Simulation summary

Hf6CrSn2 [P-62m] (+1.2% biaxial strain in the (10-10) plane) was studied in r2SCAN, where its reflectance at 589 nm equals 48.20 %, its n(589 nm) equals 3.334, its Im(ñ) at 589 nm equals 2.639, its n(193 nm) equals 1.680 and its Im(ñ) at 193 nm equals 2.096. Within optB88-vdW, Rb2GeBr3Cl2I [P1] is found to have a reflectance at 589 nm of 12.26 %, a n(589 nm) of 1.911, an Im(ñ) at 589 nm of 0.488, a n(193 nm) of 2.272 and an Im(ñ) at 193 nm of 0.921. Within QSGW, Ba₂CdSeO₆ [Fm3̄m] is found to have a reflectance at 589 nm of 11.47 %, a n(589 nm) of 2.024, an Im(ñ) at 589 nm of 0.000, a n(193 nm) of 2.085 and an Im(ñ) at 193 nm of 0.183. Within PBEsol, Cu₂SiSe₃ [Cm] (Cm configuration, 56% heteroatomic pairs) (remark: doubtful: it relaxed to a cell whose proportions differ from the given one's by over 8%) is found to have a reflectance at 589 nm of 33.11 %, a n(589 nm) of 3.431, an Im(ñ) at 589 nm of 0.941, a n(193 nm) of 2.225 and an Im(ñ) at 193 nm of 2.004. Within LDA, Rh₃In₄ [R3̄m] is found to have a reflectance at 589 nm of 51.71 %, a n(589 nm) of 2.148, an Im(ñ) at 589 nm of 2.808, a n(193 nm) of 1.716 and an Im(ñ) at 193 nm of 2.223. Within BEEF-vdW, In₄NSb₃ [Pmm2] is found to have a reflectance at 589 nm of 41.53 %, a n(589 nm) of 3.729, an Im(ñ) at 589 nm of 1.774, a n(193 nm) of 0.797 and an Im(ñ) at 193 nm of 1.995. Within TM, TiNi₄Al₅ [P4/mmm] (ε_biax = -2% in the (001) plane) is found to have a reflectance at 589 nm of 51.36 %, a n(589 nm) of 2.420, an Im(ñ) at 589 nm of 2.864, a n(193 nm) of 1.682 and an Im(ñ) at 193 nm of 2.343. TaPt [Pm3̄m] was studied in GAM, where its reflectance at 589 nm equals 70.58 %, its n(589 nm) equals 0.682, its Im(ñ) at 589 nm equals 2.538, its n(193 nm) equals 1.586 and its Im(ñ) at 193 nm equals 2.746.